First-principles data

With ωB97X-D3(BJ), we obtain for the saddle point for the gas-phase SnH₂(CH₃)₂ + AlH₃ → SnH₃(CH₃) + AlH₂(CH₃) ligand-exchange reaction (singlet path) a r_Sn–C (breaking bond) of 2.51 Å, a Mayer bond order of the scissile tin–carbon bond of 0.45, a r_Al–H (breaking bond) of 1.66 Å, a Mayer bond order of the scissile aluminum–hydrogen bond of 0.57, an incipient Sn–H bond distance of 2.02 Å and a Mayer bond order (MBO) of the Sn–H bond being formed of 0.33.
With GGA-PBEsol, we obtain for the band of the symmetric P-H stretch of PH2 bonded to Si (one mode per cell) at the reacting site after the step PH3(g) → PH2* + H* (at the two atoms of one dimer (bare Si and bare Si)) on clean 2×1-reconstructed Si₀.₂₅Ge₀.₇₅(001) surface (2.5 nm² cell) (remark: the product may have lower forms) a harmonic vibrational wavenumber ν̃ of 2270 cm-1.